Simulation summary

LaNi3 in R-3m / r2SCAN / volume-specific absorption cross-section σ_abs/V of a small sphere in H₂O (400–700 nm) 13 μm²/μm³ / volume-specific absorption cross-section σ_abs/V of a small sphere in H₂O (700–1350 nm) 3.8 μm²/μm³
Nb₂Mn₃Si in P6₃/mmc, No. 194 / r2SCAN / volume-specific absorption cross-section σ_abs/V of a small sphere in H₂O (400–700 nm) 11 μm²/μm³ / volume-specific absorption cross-section σ_abs/V of a small sphere in H₂O (700–1350 nm) 3.6 μm²/μm³
Y4SnTe3 in Cmmm / r²SCAN+rVV10 / volume-specific absorption cross-section σ_abs/V of a small sphere in H₂O (400–700 nm) 17 μm²/μm³ / volume-specific absorption cross-section σ_abs/V of a small sphere in H₂O (700–1350 nm) 15 μm²/μm³
CaMg₃Ga₂ in Immm, No. 71 / r2SCAN / volume-specific absorption cross-section σ_abs/V of a small sphere in H₂O (400–700 nm) 12 μm²/μm³ / volume-specific absorption cross-section σ_abs/V of a small sphere in H₂O (700–1350 nm) 4.1 μm²/μm³